First-principles data

methylated amorphous SiO2 (a model of SiOCH), with 2.8 Si-CH3 and 1.4 OH per nm², (1-ethyl-1,4-cyclohexadiene)(ethylbenzene)ruthenium adsorbed on a full inhibitor layer of (dimethylamino)trimethylsilane (bound by SiMe3(NMe2) + H* → SiC3H9* + C2H7N; 0.7 per nm²), 1.45 nm² cell, gas at 10 Pa by transition-state theory on r2SCAN+rVV10 (remark: not checked against measurements; crowded by its periodic images; one patch of a glass that a learned potential made; the slab may have a lower form; with estimated vibrations) -> log10 of the equilibrium fractional coverage by the intact molecule at 250 °C, ignoring reactions -8.4